Computed values

At the r²SCAN + spin-orbit coupling level, C29H29NO8S2 (P1) shows a valence spin splitting of 0.00 meV and a conduction spin splitting of 0.00 meV.
According to r²SCAN + spin-orbit coupling, Ag<sub>3</sub>Bi<sub>3</sub>ZrS<sub>8</sub> (R-3m, No. 166) has a valence spin splitting of 0.00 meV, a valence spin splitting coefficient α of 0.00 eV Å, a conduction spin splitting of 0.00 meV and a conduction spin splitting coefficient α of 0.00 eV Å.
According to r²SCAN + spin-orbit coupling, Li<sub>2</sub>Ta<sub>4</sub>O<sub>11</sub> (R-3c, No. 167) has a valence spin splitting of 0.00 meV, a valence spin splitting coefficient α of 0.00 eV Å, a conduction spin splitting of 0.00 meV and a conduction spin splitting coefficient α of 0.00 eV Å.
According to r²SCAN + spin-orbit coupling, CaIn<sub>2</sub>Te<sub>4</sub> (I422, No. 97) has a valence spin splitting of 16 meV, a conduction spin splitting of 0.00 meV and a conduction spin splitting coefficient α of 0.10 eV Å.
According to r²SCAN + spin-orbit coupling, CaLaAgS<sub>3</sub> (Cmcm, No. 63) has a valence spin splitting of 0.00 meV, a valence spin splitting coefficient α of 0.00 eV Å, a conduction spin splitting of 0.00 meV and a conduction spin splitting coefficient α of 0.00 eV Å.
According to r²SCAN + spin-orbit coupling, ZrMo<sub>2</sub>O<sub>8</sub> (C2/m, No. 12) has a valence spin splitting of 0.00 meV, a valence spin splitting coefficient α of 0.00 eV Å, a conduction spin splitting of 0.00 meV and a conduction spin splitting coefficient α of 0.00 eV Å.
At the r²SCAN + spin-orbit coupling level, Na<sub>2</sub>Mg<sub>2</sub>NiH<sub>6</sub> (Pnma, No. 62) shows a valence spin splitting of 0.00 meV, a valence spin splitting coefficient α of 0.00 eV Å, a conduction spin splitting of 0.00 meV and a conduction spin splitting coefficient α of 0.00 eV Å.
According to r²SCAN + spin-orbit coupling, ScGe<sub>2</sub>TaO<sub>8</sub> (I-4m2, No. 119) has a valence spin splitting of 0.00 meV, a conduction spin splitting of 20 meV and a conduction spin splitting coefficient α of 0.24 eV Å.